Simulation summary

Within HSEsol, W2Ti2S7Se [P3m1] (-1.5% biaxial strain in the (0001) plane) is found to have an electronic density of states near the Fermi level (within about 0.4 eV) of 0.137 states/eV per atom.
FePb [Cmmm] was studied in DFT (PBEsol), where its electronic density of states near the Fermi level (within about 0.4 eV) equals 0.818 states/eV per atom, its degree of spin polarisation around E$_{F}$ equals -27.20 %, its maximum zone-centre vibrational frequency of the computational cell equals 233.5 1/cm and its maximum local spin moment equals 2.314 Bohr magnetons.